Simulation summary

With PET-OMat-S (machine-learned potential), we obtain for AlFeO3 [R32, #155] a K0 of 209 GPa.